- a-InGaZnO (In:Ga:Zn = 2:1:2), O atom (neighbours Zn at 1.99 Å (which has 3 O), Zn at 2.00 Å (4 O), Zn at 2.01 Å (5 O), In at 2.27 Å (5 O); 2.97 Å from the defect) at an O vacancy holding one H (charge -1; as H on metal; the missing O was bonded to 1 In, 1 Ga and 1 Zn; nearest metals Ga at 1.9 Å, Zn at 1.9 Å, In at 2.2 Å, In at 3.5 Å and Ga at 3.5 Å): LAK on r2SCAN geometries (remark: such values missed their lab check; a learned potential made the glass; it may ionize in a larger cell; metals trap two of the electrons, and in HSE06 such forms are almost never as stable as charge +1) ¹⁷O NMR quadrupolar coupling parameter C_Q -3.16 MHz, quadrupolar asymmetry parameter η_Q 0.70
- SrSnO3 (perovskite), (001) film at +1% biaxial strain, space group Pnma: DFT-PBEsol (remark: not checked against measurements) lowest optical phonon frequency at q = 0 (20-atom cell, no non-analytic correction) 90 1/cm, max. optical phonon freq. at Γ (20-atom cell, no NAC) 699 1/cm